Computed values

Crystal & Space group & Case & Functional & Remark & Result \\
\hline
BaSrSbCl & R3m & - & PBEsol & - & hole mass (harmonic mean over directions) 0.509 m_e; shear modulus (Hill average) 11.36 GPa; Young's modulus (Hill average) 29.34 GPa; elastic constant C11 44.88 GPa; elastic constant C12 21.52 GPa \\
trigonal RbFeO$_{6}$I & P312, No. 149 & - & BLYP & doubtful: the gap is so narrow that the bands may be inverted & hole mass (harmonic mean over directions) 2.141 m_e \\
RbCsSc2S4 & P-6m2 & - & PBEsol & - & hole mass (harmonic mean over directions) 0.586 m_e \\
monoclinic K$_{2}$CaCd$_{2}$Te$_{4}$ & C2/m, No. 12 & - & PBEsol & - & hole mass (harmonic mean over directions) 0.511 m_e \\
C2N2Te3 & Pnma & - & rVV10 & doubtful & hole mass (harmonic mean over directions) 0.724 m_e \\
cubic AlN & Fm$\bar{3}$m, No. 225 & [110] axis strained uniaxially by -2% & SCAN+rVV10 & - & hole mass (harmonic mean over directions) 0.575 m_e; energy relative to the unstrained cell 6.644 meV/atom; uniaxial stress, positive in tension -12.93 GPa \\
triclinic C$_{10}$H$_{14}$O$_{4}$Pt & P$\bar{1}$, No. 2 & -2.4% biaxial (001) strain at constant perpendicular cell length & r2SCAN+D3(BJ) & doubtful & hole mass (harmonic mean over directions) 2.075 m_e \\
K4CdAsP & R3m & - & LDA & - & hole mass (harmonic mean over directions) 1.943 m_e \\
orthorhombic C$_{7}$BrF$_{4}$N & Pna2$_{1}$, No. 33 & under an applied pressure of 2 GPa & r2SCAN+D3(BJ) & - & hole mass (harmonic mean over directions) 2.368 m_e \\
tetragonal BePb$_{3}$S$_{4}$ & I$\bar{4}$2m, No. 121 & - & r2SCAN & - & hole mass (harmonic mean over directions) 0.481 m_e \\
orthorhombic Lu$_{2}$O$_{3}$ & Cmcm, No. 63 & - & MVS & - & hole mass (harmonic mean over directions) 1.141 m_e \\
monoclinic Mg$_{2}$Pb$_{3}$GeSn$_{2}$S$_{8}$ & C2/m, No. 12 & - & r2SCAN & doubtful: the gap is so narrow that the bands may be inverted & hole mass (harmonic mean over directions) 0.114 m_e \\
monoclinic C$_{6}$H$_{14}$N$_{8}$NiO$_{2}$ & P2$_{1}$/c, No. 14 & under an applied pressure of 2 GPa & rVV10 & doubtful & hole mass (harmonic mean over directions) 4.455 m_e \\
Sb$_{2}$SeS$_{2}$ & - & isolated sheet, strained -1.5% along both in-plane axes & PBEsol & - & hole mass (harmonic mean over directions) 0.575 m_e; energy relative to the unstrained cell 1.892 meV/atom; mean in-plane stress, positive in tension -0.485 N/m \\
Y3La3Ta2O14 & C2 & - & PBEsol & - & hole mass (harmonic mean over directions) 2.133 m_e \\
monoclinic C$_{2}$H$_{12}$N$_{12}$O$_{4}$ & C2/c, No. 15 & under an applied pressure of 4 GPa & rVV10 & doubtful & hole mass (harmonic mean over directions) 8.607 m_e \\